According to r²SCAN ΔSCF on r²SCAN+rVV10 geometries, a C atom (bonded to 3 C and As) of intact adsorbed AsH2(tBu) on clean Cu(111) surface (areal coverage of 1.14 per square nanometer) (remark: not checked against measurements) has an initial-state part of the C 1s shift (relative to C bonded to 3 C and As in gaseous AsH2(tBu), after adding the adsorbate-free surface's work function) of 1.51 eV.